At the r2SCAN+U level, Zn3VO5 (space group Cmcm) (remark: the magnetic order is undecided) shows a net magnetic moment μ of 0.16 μB/atom.